| Compound | Symmetry | System | Method | Result |
|---|---|---|---|---|
| ordered Ba0.25Sr0.5Ca0.25S | Cmmm | - | r²SCAN | E_f -2.43 eV atom⁻¹ |
| Ba2Pd3As3 | Immm | substitutional Sr on the Ba site (next to 8 As and 6 Pd), on 1 of 8 sublattice sites | PET-MAD-S 1.6 (machine-learned potential) | energy of substitution 0.00 eV |
| FeCoNi4 | P3m1 | - | GGA-PBEsol | E_f 0.01 eV atom⁻¹ |
| Mg3Y3AgCuZn | P-6 | neutral missing Y atom, supercell of 27 atoms | LDA | electronic density of states near the Fermi level (within about 0.4 eV) 0.830 states/eV per atom |